First-principles data

- ZnCo$_{2}$Te$_{4}$ [Fd$\bar{3}$m]: r2SCAN meta-GGA net magnetic moment μ 0.00 Bohr magnetons per atom
- AcFeO$_{3}$ [Imma]: r2SCAN meta-GGA net magnetic moment μ 0.00 Bohr magnetons per atom
- Ag2PSe3 [C2/m]: r2SCAN meta-GGA net magnetic moment μ 0.00 Bohr magnetons per atom
- CeHf$_{3}$Zr$_{4}$O$_{16}$ [I$\bar{4}$m2]: r2SCAN meta-GGA net magnetic moment μ 0.00 Bohr magnetons per atom